Simulation summary

[rSCAN] ilmenite NiTiO3 (R-3): largest on-site spin moment = 1.614 Bohr magnetons [expt.: ordered moment 2.3 μB (for Ni, neutron diffraction)]
[HSE12] monoclinic chromium selenide bromide (C2/m, #12), spins 120° spiral: largest on-site spin moment = 3.032 Bohr magnetons, energy relative to the ferromagnetically initialized state = 86.73 meV per Cr atom
[HLE17] rhombohedral RuAgF6 (R-3, #148): largest on-site spin moment = 2.200 Bohr magnetons
[HSE06] orthorhombic KNp2S6 (Immm, #71): largest on-site spin moment = 3.253 Bohr magnetons
[LDA+U] monoclinic MgVI4 (C2/m, #12), spins 120° spiral: largest on-site spin moment = 2.721 Bohr magnetons, E − E(FM start) = 19.51 meV per V atom
[rev-vdW-DF2] monoclinic TiVPtS6 (Cm, #8), -3% biaxial strain in the (010) plane: largest on-site spin moment = 0.907 Bohr magnetons, strain energy = 11.88 meV per atom, ⟨σ∥⟩ (tension positive) = -3.507 GPa
[HSE06] rhombohedral YCr2AlO6 (R3, #146), R3 order with 12% unlike pairs (remark: not the ground state): largest on-site spin moment = 2.629 Bohr magnetons, relative energy taking the R3 atomic ordering with 100% unlike-species pairs as zero = -2.882 meV per atom
[HSE06] MoVTe4 (P-3m1), -2% biaxial strain in the (0001) plane: largest on-site spin moment = 1.396 Bohr magnetons